Computed values

Within DFT-PBE, Hf substituting for Ca in CaB6 in Pm-3m (1 in 8) is found to have a ΔE_sub of 2.81 eV.

A substitutional Pb impurity at the Al site (Pb_Al) in AgAlCuNi in No. 216 (substitution level 1/8) was studied in AM05 (remark: doubtful: it includes the strain energy of another functional's geometry), where its ΔE_sub equals 2.09 eV.

Within DFT-PBE, a substitutional Ge impurity at the Ga site (Ge_Ga) (site 3 of 3) in AlAs2Ga3P2 in No. 1 (substitution level 1/12) (remark: doubtful: it includes the strain energy of another functional's geometry) is found to have a ΔE_sub of 1.50 eV.

Nb substituting for Hf (site 2 of 2) in Hf4TiN5 in I4/mmm (1 in 20) was studied in DFT (LDA) (remark: doubtful: it includes the strain energy of another functional's geometry), where its ΔE_sub equals 1.45 eV.